Q: What does r2SCAN with semicore states give for a Zn atom (bonded to 4 O at 1.95 to 1.98 Å) in amorphous InGaZnO4 quenched at 270 K/ps (quenched sample no. 6, free of defects) (remark: such values missed their lab check; a learned potential made the glass)?
A: The zinc-67 quadrupolar coupling C_Q is 8.7 MHz.